Crystal; Symmetry; Case; Method; Energy difference ΔE with respect to the P3m1 arrangement having 25% dissimilar-atom pairs [meV/atom]
TaSiC2; P3m1; P3m1 order with 38% unlike pairs; GGA-PBEsol; 46.04